{"formula": "ordered Hf₀.₅Zr₀.₅O₂", "sg": "Pc", "case": "Ta substituting for Hf adjacent to F substituting for O, polar orthorhombic phase, Hf and Zr in alternate (001) planes, charge -1, spin 1/2, on the O site with 2 Hf and 2 Zr at a mean 2.19 Å, about C1 symmetry, nucleus: Hf with 7 O at 2.09 to 2.29 Å, 3.32 Å from the atom with the most spin", "xc": "DFT-HSE06", "remark": "hardly checked against measurements for such a metal; this charge is never the stable one; the isotropic part lacks core polarization", "isotropic hyperfine coupling constant of ¹⁷⁷Hf [MHz]": -8.32, "¹⁷⁷Hf anisotropic hyperfine parameter b (A∥ = a + 2b) [MHz]": 1.67}
{"formula": "reaction Ni(CH3C(CH2)CH3)Cl* → NiCl* + CH3C(CH2)CH3* on Al-terminated Ni2Al3(10-11)", "xc": "harmonic transition-state theory on rev-vdW-DF2", "remark": "this method missed its lab check on barriers", "log10 of the forward rate constant in s⁻¹ at 200 °C": 6.5, "log10 of the forward rate constant in s⁻¹ at 300 °C": 7.8, "log10 of the forward rate constant in s⁻¹ at 400 °C": 8.8, "log10 of the backward rate constant in site⁻¹ s⁻¹ at 300 °C and unit coverages": 4.6}
{"formula": "Al₂Ti", "sg": "Cmmm", "case": "chemical (antisite) disorder, chemical long-range order 0.74 (1 ordered, 0 random), started with aligned moments, static atoms, averaged over all directions", "xc": "PBEsol + Kubo-Greenwood", "remark": "not checked against measurements; relaxed without spin", "ρ0↑ (↑ = spin parallel to the starting moments) [μΩ·cm]": 290, "spin-down residual resistivity (spin antiparallel to the initial moments) [μΩ·cm]": 290}
{"formula": "CMo", "sg": "P6̄m2", "case": "Rh substituting for C", "xc": "optB86b-vdW on r²SCAN geometries", "remark": "not checked against measurements", "defect formation energy of dissolved Rh, carbon chemical potential from diamond, Rh from its bulk [eV]": 6.38}
{"formula": "clean (2×1)-reconstructed Si₀.₅Ge₀.₅(001) under −2.0% epitaxial strain, matched to Si", "case": "reaction SiH3CH3(g) → SiH2CH3* + H* (dissociative adsorption; SiH2CH3 goes to the Ge atom and H to the Si atom) at the two atoms of one dimer (bare Si and bare Ge), 2.36 nm² surface cell", "xc": "transition-state theory on HSE06-D3(BJ)//r²SCAN+rVV10", "remark": "r2SCAN+rVV10 missed its lab check on barriers; one random arrangement of the alloy", "log10 k_ads→TS (k in s⁻¹) at 800 °C": 10.5, "log10 k_ads→TS (k in s⁻¹) at 1000 °C": 10.9}
{"formula": "H₃PO₄-induced splitting of the Si–N bond in a water-solvated silicon nitride cluster (Si(OH)₃-NH₂)", "case": "etchant at 1 mol/L, no additional explicit waters, associative path", "xc": "ωB97M-V/SMD//B3LYP-D4", "remark": "this method missed its lab check", "Gibbs free energy of association of the separated reactants into the reactant complex at 25 °C [kJ/mol]": -14.4, "Gibbs free energy change at 25 °C from the separated reactants to transition state 1 (Si-O bond-forming step) [kJ/mol]": -6.9, "ΔG(INT) vs. separated reactants (adduct, 25 °C) [kJ/mol]": -41.5, "Gibbs free energy change ΔG on going from the separated reactants to the second TS (Si–N scission) at 25 °C [kJ/mol]": -19.7, "Gibbs free energy of the product complex relative to the separated reactants at 25 °C [kJ/mol]": -80.1}
{"formula": "Zn substituting for Si at the (131) twin boundary in C54 TiSi2", "case": "2.74 solute atoms per nm², with a the shortest axis and c the longest", "xc": "r²SCAN + Landauer transport", "remark": "this method missed its lab check on pure metals' clean boundaries; may not be converged", "increase in resistance-area product over the clean boundary [fΩ m²]": -0.19, "AR [fΩ m²]": 1.75, "electron reflection coefficient R (mean) [%]": 52.2, "areal Landauer conductance [×10¹⁵ S/m²]": 0.2981}
{"formula": "hydroxylated α-Al₂O₃ (0001) with a bridging OH density of 15.3 nm⁻²", "case": "reaction O-H* + BEt3 → O-BEt2* + C2H6 (first ligand exchange), 1.37 nm² supercell", "xc": "RPBE//r²SCAN+rVV10", "remark": "not checked against measurements; other bonds change too", "ΔE_rxn (separated reactants → separated products) [eV]": -0.42, "energy of the adsorbed products relative to the separated reactants, prior to desorption [eV]": -0.22, "desorption energy of the gas-phase product [eV]": -0.20}